{"formula": "La2Bi2Ti3O12", "sg": "I4/mmm", "xc": "r2SCAN shifted to the HSE06 gap", "refractive index at 589 nm (across c)": 2.38, "refractive index at 589 nm (along c)": 2.35}
{"formula": "triclinic C7H11N3O2S", "sg": "P-1", "xc": "r2SCAN+rVV10 shifted to the HSE06 gap", "refractive index at 589 nm (at 21° from c)": 1.59, "refractive index at 589 nm (at 36° from b)": 1.85, "refractive index at 589 nm (at 47° from a)": 2.05}
{"formula": "triclinic C10H8Cl3N3OS", "sg": "P-1", "xc": "r2SCAN+rVV10 shifted to the HSE06 gap", "refractive index at 589 nm (at 39° from b)": 1.69, "refractive index at 589 nm (at 24° from c)": 2.12, "refractive index at 589 nm (at 31° from a)": 3.14}
{"formula": "monoclinic F6 H6 Li1 O2 Ti1", "sg": "C2/m", "xc": "r2SCAN+U+rVV10 shifted to the HSE06 gap", "refractive index at 589 nm (at 51° from c)": 1.42, "refractive index at 589 nm (along b)": 1.45, "refractive index at 589 nm (at 28° from a)": 1.47}
{"formula": "GdAcO3", "sg": "Pnma", "xc": "r2SCAN shifted to the HSE06 gap", "refractive index at 589 nm (along a)": 2.05, "refractive index at 589 nm (along b)": 2.02, "refractive index at 589 nm (along c)": 2.06}
{"formula": "rhombohedral rubidium protactinium chloride RbPaCl6", "sg": "R-3m", "xc": "r2SCAN+rVV10 shifted to the HSE06 gap", "refractive index at 589 nm (across c)": 1.81, "refractive index at 589 nm (along c)": 1.83}
{"formula": "triclinic C4H15N5O5S", "sg": "P-1", "xc": "r2SCAN+rVV10 shifted to the HSE06 gap", "refractive index at 589 nm (at 34° from c)": 1.54, "refractive index at 589 nm (at 54° from a)": 1.63, "refractive index at 589 nm (at 36° from b)": 1.68}
{"formula": "monoclinic barium silver fluoride BaAg2F6", "sg": "C2/c", "xc": "r2SCAN shifted to the HSE06 gap", "refractive index at 589 nm (along b)": 1.59, "refractive index at 589 nm (along a)": 1.72, "refractive index at 589 nm (perpendicular to the ab plane)": 1.83}